Calculated properties

According to GGA-PBEsol, half-Heusler TmNiSb(110) (slab thickness = 4.4 Å) has a magnetic moment of 0.5 μB/atom.

At the OFR2 level, Hf2FeCo6 (space group C2/m) shows a magnetic moment of 1.0 μB/atom.

According to GGA-PBEsol, tetragonal barium manganese rhodium phosphide BaMnRhP2(100) (space group #119) (slab thickness = 3.9 Å) has a magnetic moment of 0.6 μB/atom.

According to SCAN+rVV10, trigonal manganese disulphide (MnS2) (space group #164) has a magnetic moment of 1.0 μB/atom.

According to r²SCAN, cubic intermetallic Nb2CrMn(110) (space group #225) (slab thickness = 8.6 Å) has a magnetic moment of 0.6 μB/atom.

According to GGA-PBEsol, hexagonal intermetallic Ni3In(0001) (space group #194) (slab thickness = 6.2 Å) has a magnetic moment of 0.2 μB/atom.

At the AM05 level, trigonal sodium thallium chromium chloride NaTl2CrCl6 (space group #164) shows a magnetic moment of 0.3 μB/atom.

According to vdW-DF-cx, a slab cut parallel to the (110) plane of intermetallic FePd2Zn (~8 Å thick) has a magnetic moment of 0.8 μB/atom.

According to r²SCAN, rhombohedral tantalum vanadium chromium carbide TaVCrC2(11-20) (space group #160) (slab thickness = 8.9 Å) has a magnetic moment of 0.4 μB/atom.

At the r²SCAN level, hexagonal intermetallic U3Ru2RhSn3 (space group #174) shows a magnetic moment of 0.7 μB/atom.

At the DFT-LDA level, tetragonal chromium arsenide Cr2As (space group #129) (remark: doubtful) shows a magnetic moment of 0.2 μB/atom.

At the HSE level, the (010) surface of KMnCl3 (space group P21/m) (7.8 Å film) (remark: not the ground state) shows a magnetic moment of 1.0 μB/atom.

According to GGA-PBEsol, hexagonal cobaltous oxide (CoO) (space group #186) (remark: not the ground state) has a magnetic moment of 0.6 μB/atom.

According to GGA-PBEsol, tetragonal iridium nickel oxide Ir2NiO6(001) (space group #136) (slab thickness = 9.2 Å) has a magnetic moment of 0.1 μB/atom.

According to HSE12s, a slab cut parallel to the (101) plane of intermetallic FePt4Pd (~11 Å thick, outermost Pt replaced by Au) has a magnetic moment of 0.8 μB/atom.

At the r²SCAN level, hexagonal intermetallic Fe3Pt (space group #194) shows a magnetic moment of 2.3 μB/atom. In experiments on Fe3Pt (Cu3Au (L1_2) type, ordered, Pm-3m), the saturation moment per atom is 2.2 μB (extrapolated to 0 K, magnetization).

According to LDA+U, the (001) surface of Co4InO8 (space group F-43m) (4.1 Å film) has a magnetic moment of 0.5 μB/atom.

At the GGA-PBEsol level, CeAu4Zn2 (space group I4/mmm) shows a magnetic moment of 0.1 μB/atom.

According to r²SCAN, a slab cut parallel to the (10-10) plane of intermetallic TaMoFe4 (~8 Å thick, outermost Fe replaced by Mn) (remark: doubtful) has a magnetic moment of 1.5 μB/atom.

According to GGA-PBEsol, tetragonal intermetallic Sc3CoZn2(110) (space group #123) (slab thickness = 4.5 Å) has a magnetic moment of 0.0 μB/atom.

According to GGA-PBEsol, tetragonal intermetallic Cr4Fe (space group #87) has a magnetic moment of 0.3 μB/atom.

At the HSE level, a slab cut parallel to the (110) plane of intermetallic PdNi4 (around 8 Å thick, {210} surface in the parent cubic setting, substitutional Co on the outermost Ni sites) shows a magnetic moment of 1.0 μB/atom.

According to HISS, a free-standing 2D crystal of trigonal magnesium manganese iodide Mg2MnI6 (space group #162) (1 ML) has a magnetic moment of 0.6 μB/atom.

According to r2SCAN+rVV10, triclinic manganese tantalum fluoride MnTa2F12 (space group #2) has a magnetic moment of 0.3 μB/atom.